| compound | space group | case | expt. | method | remark | result |
|---|---|---|---|---|---|---|
| Al10In2AsP7Sb4 | Cm, monoclinic | - | - | SevenNet-0 (machine-learned potential) | - | lowest optical phonon at the zone centre (negative if imaginary) 27.71 cm⁻¹ |
| CoPS3 | C2/m | - | - | DFT-LDA | - | density of states within about 0.2 eV of the Fermi level 0.549 states/eV per atom |
| AgGaSe2 | P-4m2 | - | AgGaSe2 (chalcopyrite, I-42d): Debye temperature = 156 K | PET-OMat-S (machine-learned potential) | - | elastic constant C44 24.46 GPa; Poisson's ratio (Hill average) 0.339; longitudinal speed of sound in a polycrystal 3.695 km/s; transverse speed of sound in a polycrystal 1.824 km/s; elastic Debye temperature 206.4 K |
| Zr2PdLi3Al2 | P3m1 | - | - | r2SCAN+rVV10 | - | volume 16.7 Å³ per atom |
| GeAt2 | P63mc, hexagonal | cell parameters taken from SnAt2 | - | GAM | doubtful | hole mass (harmonic mean over directions) 0.775 m_e |
| MnSr2O3 | C2/c, monoclinic | ε_biax = +1% in the (001) plane | - | GGA-PBEsol | not the ground state | volume 15.4 Å³ per atom |
| FePSe | P21/c, monoclinic | -0.75% uniaxial strain parallel to [001] | - | HSE06 hybrid DFT | - | calculated band gap 1.18 eV |
| BrI | F-43m, cubic | - | BrI (Cmc21): formation enthalpy = -2.5 kcal/mol (from solid iodine and liquid bromine, calorimetry) | rev-vdW-DF2 | - | energy of formation 0.25 eV per atom |
| Pb4CdS5 | I4 | - | - | GGA-PBEsol | - | energy of formation -0.54 eV per atom |
| Sr3WO6 | C2/m | - | - | HSE06 hybrid DFT | - | volume 14.9 Å³ per atom |
| Li2C2N2SeS | P1, triclinic | P1 site ordering, fraction of unlike pairs = 67% | - | GGA-PBEsol | - | hole mass (harmonic mean over directions) 1.404 m_e; energy relative to the Pm order -0.347 meV/atom |
| InSc2CSn | P4/mmm, tetragonal | cell parameters taken from AgSc2CSn | - | r2SCAN meta-GGA | - | reflectance at 589 nm 52.22 %; refractive index at 589 nm 3.226; extinction coefficient at 589 nm 3.025; refractive index at 193 nm 1.048; extinction coefficient at 193 nm 1.966 |
| GaAlHf6N2 | Amm2, orthorhombic | - | - | GGA-PBEsol | - | density of states within about 0.2 eV of the Fermi level 0.469 states/eV per atom |
| Ba2InSbO6 | P4/mmm | - | - | TPSS | doubtful: it includes the strain energy of another functional's geometry | energy of formation -2.18 eV per atom |
| Sc2In3N5 | C2/m, monoclinic | +3% uniaxial strain parallel to [001] | - | DFT-LDA | - | mean electron mass 0.17 electron masses |
| AuPdV2 | P4/mmm, tetragonal | cell parameters taken from V2PdCu | - | HSEsol | - | elastic constant C13 257.0 GPa; elastic constant C33 504.7 GPa; elastic constant C44 182.4 GPa; Poisson's ratio (Hill average) 0.323 |
| CoCu3 | Pm-3m | spins parallel | - | AM05 | - | largest spin moment on one atom 1.249 μB |
| Nb9Ta | P4/mmm, tetragonal | ε_biax = +2% in the (001) plane | - | GFN1-xTB (tight binding) | - | energy relative to the unstrained cell 7.355 meV/atom; mean in-plane stress, positive in tension 2.793 GPa |
| Nb2NiCo3 | R-3m | - | - | r2SCAN meta-GGA | - | density 9.367 g/cm³; mean distance to the nearest neighbour 2.485 Å; lattice constant a 4.748 Å; lattice constant c 11.48 Å; mean distance from the Ni site to its 6 nearest neighbours 2.353 Å |
| Pu4BiPb3 | Pm-3m | - | - | rVV10 | not the ground state | net moment 2.68 μB per atom |
| Sc2ZnAg2S5 | Cm, monoclinic | - | - | r2SCAN meta-GGA | - | mean distance from the Sc site to its 4 nearest neighbours 2.453 Å |
| hexagonal WC | P-6m2 | +1.5% biaxial strain in the (11-20) plane | unstrained WC (hexagonal, MoC type, P-6m2): a = 2.9, c = 2.831 Å; unstrained WC (hexagonal, P-6m2): density = 15.72 g/cm³ | r2SCAN meta-GGA | - | lattice constant a 2.939 Å; lattice constant c 2.879 Å; density 15.27 g/cm³; mean distance to the nearest neighbour 2.213 Å; shortest distance from W to its first shell of neighbours 2.213 Å; longest distance from W to its first shell of neighbours 2.229 Å |
| CuTa | P4/nmm, tetragonal | - | - | GGA-PBEsol | - | transverse speed of sound in a polycrystal 1.776 km/s; elastic Debye temperature 244.5 K |
| FeRhCaP2 | I-4m2, tetragonal | - | - | DFT-LDA | - | density of states within about 0.2 eV of the Fermi level 0.487 states/eV per atom |
| C6H18Cl4P2Si | P21/c, monoclinic | - | - | TASK | doubtful | mean electron mass 2.66 electron masses |
| SiGe | P-4m2, tetragonal | - | - | GGA-PBEsol | - | volume 21.4 Å³ per atom |
| Nb3HfN2 | P4mm, tetragonal | - | - | GGA-PBEsol | - | elastic constant C33 396.2 GPa; elastic constant C44 86.78 GPa; Poisson's ratio (Hill average) 0.289; longitudinal speed of sound in a polycrystal 6.031 km/s; transverse speed of sound in a polycrystal 3.288 km/s; elastic Debye temperature 459.3 K |
| ZrTi2Se4Te2 | P-3m1, trigonal | - | - | r2SCAN+D3(BJ) | - | density of states within about 0.2 eV of the Fermi level 0.259 states/eV per atom |
| In4Fe5Mn | P4/mmm, tetragonal | - | - | HSE06 hybrid DFT | doubtful: it includes the strain energy of another functional's geometry | energy of formation 0.40 eV per atom |
| InNiMg5 | P4/mmm, tetragonal | - | - | GGA-PBEsol | - | density of states within about 0.2 eV of the Fermi level 0.397 states/eV per atom; shear modulus (Hill average) 30.47 GPa; Young's modulus (Hill average) 76.25 GPa; elastic constant C11 89.17 GPa; elastic constant C12 26.70 GPa; elastic constant C13 38.51 GPa |
| ScAu2AsSe4 | I-4, tetragonal | - | - | HSE06 hybrid DFT | - | volume 27.1 Å³ per atom |
| CB4Cl6O | R3m, rhombohedral | - | - | PBEsol+D3(BJ) | doubtful: the result may have an error that comes from the set-up or the analysis | mean electron mass 2.83 electron masses |